DFT-PBEsol predicts that Zr2AuB2 (space group Cmmm) has a lowest optical phonon at the zone centre (negative if imaginary) of 100.5 cm⁻¹, an electron-phonon coupling constant λ of 0.639 and an electrons' mean free path at 300 K of 5.048 nm.
MACE-MPA-0 (machine-learned potential) gives PtV2Si2 (space group P4/mbm) an elastic constant C44 of 116.2 GPa, a Poisson's ratio (Hill average) of 0.275, a longitudinal speed of sound in a polycrystal of 5.737 km/s, a transverse speed of sound in a polycrystal of 3.198 km/s and an elastic Debye temperature of 443.5 K.
DFT-HSE06 predicts that MgPb4TeS3Se (space group Cm) has a density of 7.067 g/cm³, a mean distance to the nearest neighbour of 2.831 Å, a lattice constant a of 14.11 Å, a lattice constant b of 4.203 Å, a lattice constant c of 10.52 Å and a β of the conventional cell of 119.4 °.
DFT-PBEsol predicts that LiTiRhSn (space group F-43m) has a static permittivity of 32.8.